Computed values

## Ga3AlP4 [R3m], +1.2% biaxial strain in the (0001) plane
GFN1-xTB (tight binding) results
energy difference ΔE with respect to the unstrained lattice: 2.929 meV atom⁻¹
average in-plane stress (σxx + σyy)/2 (tensile > 0): 1.726 GPa